According to r²SCAN, Ag3Rh on amorphous ZrO2 (remark: a learned potential made the glass) has a Φ$_{m}$ of the separated electrode of 4.232 eV and a W$_{sep}$ (unrelaxed) of 0.568 J/m².
According to r²SCAN, a crystalline W$_{3}$Mo gate electrode on a-HfO$_{2}$, with 7 interfacial O atoms per nm² (remark: a learned potential made the glass) has a Φ$_{m}$ of the separated electrode of 5.618 eV and a W$_{sep}$ (unrelaxed) of 2.887 J/m².
At the r²SCAN level, a Rh gate electrode on a-ZrO$_{2}$ (remark: a learned potential made the glass) shows a Φ$_{m}$ of the separated electrode of 4.783 eV and a W$_{sep}$ (unrelaxed) of 1.791 J/m².
According to r²SCAN, a crystalline Ta$_{3}$WN$_{4}$ gate electrode on a-HfO$_{2}$, with 2 interfacial O atoms per nm² (remark: a learned potential made the glass) has a Φ$_{m}$ of the separated electrode of 5.875 eV and a W$_{sep}$ (unrelaxed) of 2.386 J/m².
According to r²SCAN, a crystalline ScWN$_{2}$ gate electrode on a-Al$_{2}$O$_{3}$, with 2 interfacial O atoms per nm² (remark: a learned potential made the glass) has a Φ$_{m}$ of the separated electrode of 4.554 eV and a W$_{sep}$ (unrelaxed) of 3.567 J/m².
According to r²SCAN, Pt3Lu on amorphous ZrO2 (remark: a learned potential made the glass) has a Φ$_{m}$ of the separated electrode of 3.978 eV and a W$_{sep}$ (unrelaxed) of 2.335 J/m².
According to r²SCAN, a crystalline NbC gate electrode on a-ZrO$_{2}$, with 2 interfacial O atoms per nm² (remark: a learned potential made the glass) has a Φ$_{m}$ of the separated electrode of 5.486 eV and a W$_{sep}$ (unrelaxed) of 3.772 J/m².
According to r²SCAN, Ga3Mo on amorphous ZrO2 (remark: a learned potential made the glass) has a Φ$_{m}$ of the separated electrode of 4.299 eV and a W$_{sep}$ (unrelaxed) of 0.977 J/m².
At the r²SCAN level, crystalline Ag3Pt on amorphous ZrO2 with 4.5 O/nm² between them (remark: a learned potential made the glass) shows a Φ$_{m}$ of the separated electrode of 5.677 eV and a W$_{sep}$ (unrelaxed) of 2.404 J/m².
At the r²SCAN level, a crystalline Mo$_{3}$AlN$_{4}$ gate electrode on a-ZrO$_{2}$, with 7 interfacial O atoms per nm² (remark: a learned potential made the glass) shows a Φ$_{m}$ of the separated electrode of 6.041 eV.
According to r²SCAN, a crystalline NbZrN$_{2}$ gate electrode on a-HfO$_{2}$, with 2 interfacial O atoms per nm² (remark: a learned potential made the glass) has a Φ$_{m}$ of the separated electrode of 4.728 eV and a W$_{sep}$ (unrelaxed) of 4.079 J/m².
According to r²SCAN, a crystalline AgHf gate electrode on a-Al$_{2}$O$_{3}$ (remark: a learned potential made the glass) has a Φ$_{m}$ of the separated electrode of 3.828 eV and a W$_{sep}$ (unrelaxed) of 2.689 J/m².
At the r²SCAN level, crystalline NbRh on amorphous Al2O3 with 2 O/nm² between them (remark: a learned potential made the glass) shows a Φ$_{m}$ of the separated electrode of 4.770 eV and a W$_{sep}$ (unrelaxed) of 2.986 J/m².
According to r²SCAN, an Al$_{3}$Zr gate electrode on a-Al$_{2}$O$_{3}$ (remark: a learned potential made the glass) has a Φ$_{m}$ of the separated electrode of 4.107 eV and a W$_{sep}$ (unrelaxed) of 1.588 J/m².
According to r²SCAN, a crystalline Cr$_{3}$Be gate electrode on a-ZrO$_{2}$, with 2 interfacial O atoms per nm² (remark: a learned potential made the glass) has a Φ$_{m}$ of the separated electrode of 4.968 eV and a W$_{sep}$ (unrelaxed) of 3.295 J/m².
According to r²SCAN, a Ti$_{3}$Ta gate electrode on a-HfSiO$_{4}$ (remark: a learned potential made the glass) has a Φ$_{m}$ of the separated electrode of 3.547 eV and a W$_{sep}$ (unrelaxed) of 3.177 J/m².
According to r²SCAN, a crystalline Ni gate electrode on a-HfO$_{2}$ (remark: a learned potential made the glass) has a Φ$_{m}$ of the separated electrode of 4.803 eV and a W$_{sep}$ (unrelaxed) of 1.398 J/m².
At the r²SCAN level, largely disordered La3Ir on amorphous ZrO2 with 2 O/nm² between them (remark: a learned potential made the glass) shows a Φ$_{m}$ of the separated electrode of 2.703 eV and a W$_{sep}$ (unrelaxed) of 4.308 J/m².
At the r²SCAN level, a crystalline Ir$_{3}$Sc gate electrode on a-HfO$_{2}$, with 2 interfacial O atoms per nm² (remark: a learned potential made the glass) shows a Φ$_{m}$ of the separated electrode of 4.234 eV and a W$_{sep}$ (unrelaxed) of 3.641 J/m².
At the r²SCAN level, a CaSi gate electrode on a-ZrO$_{2}$ (remark: a learned potential made the glass) shows a Φ$_{m}$ of the separated electrode of 2.789 eV and a W$_{sep}$ (unrelaxed) of 2.608 J/m².
According to r²SCAN, a largely disordered PbY gate electrode on a-Al$_{2}$O$_{3}$, with 2 interfacial O atoms per nm² (remark: a learned potential made the glass) has a Φ$_{m}$ of the separated electrode of 3.211 eV and a W$_{sep}$ (unrelaxed) of 2.975 J/m².
According to r²SCAN, a crystalline Ti$_{3}$Al gate electrode on a-ZrO$_{2}$, with 2 interfacial O atoms per nm² (remark: a learned potential made the glass) has a Φ$_{m}$ of the separated electrode of 4.152 eV and a W$_{sep}$ (unrelaxed) of 4.532 J/m².
At the r²SCAN level, a crystalline NbPt gate electrode on a-ZrO$_{2}$, with 2 interfacial O atoms per nm² (remark: a learned potential made the glass) shows a Φ$_{m}$ of the separated electrode of 4.663 eV and a W$_{sep}$ (unrelaxed) of 3.829 J/m².
At the r²SCAN level, a crystalline Re$_{3}$Zr gate electrode on a-ZrO$_{2}$, with 4.5 interfacial O atoms per nm² (remark: a learned potential made the glass) shows a Φ$_{m}$ of the separated electrode of 4.816 eV and a W$_{sep}$ (unrelaxed) of 4.039 J/m².
According to r²SCAN, a crystalline TaN gate electrode on a-Al$_{2}$O$_{3}$, with 2 interfacial O atoms per nm² (remark: a learned potential made the glass) has a Φ$_{m}$ of the separated electrode of 5.937 eV and a W$_{sep}$ (unrelaxed) of 2.094 J/m².
According to r²SCAN, an Os$_{3}$Pd gate electrode on a-ZrO$_{2}$ (remark: a learned potential made the glass) has a Φ$_{m}$ of the separated electrode of 4.636 eV and a W$_{sep}$ (unrelaxed) of 1.674 J/m².
At the r²SCAN level, a largely disordered Y$_{3}$Pt gate electrode on a-ZrO$_{2}$ (remark: a learned potential made the glass) shows a Φ$_{m}$ of the separated electrode of 2.997 eV and a W$_{sep}$ (unrelaxed) of 4.509 J/m².
At the r²SCAN level, a Ga$_{3}$Ir gate electrode on a-ZrO$_{2}$ (remark: a learned potential made the glass) shows a Φ$_{m}$ of the separated electrode of 4.179 eV and a W$_{sep}$ (unrelaxed) of 0.823 J/m².
According to r²SCAN, a Nb$_{3}$Co gate electrode on a-ZrO$_{2}$ (remark: a learned potential made the glass) has a Φ$_{m}$ of the separated electrode of 3.916 eV and a W$_{sep}$ (unrelaxed) of 3.284 J/m².
According to r²SCAN, a SrZr gate electrode on a-ZrO$_{2}$ (remark: a learned potential made the glass) has a Φ$_{m}$ of the separated electrode of 2.738 eV and a W$_{sep}$ (unrelaxed) of 3.136 J/m².
At the r²SCAN level, a largely disordered Al$_{3}$Hf gate electrode on a-HfO$_{2}$, with 7 interfacial O atoms per nm² (remark: a learned potential made the glass) shows a Φ$_{m}$ of the separated electrode of 4.513 eV.
According to r²SCAN, crystalline Ir3Pt on amorphous Al2O3 with 4.5 O/nm² between them (remark: a learned potential made the glass) has a Φ$_{m}$ of the separated electrode of 6.224 eV and a W$_{sep}$ (unrelaxed) of 1.646 J/m².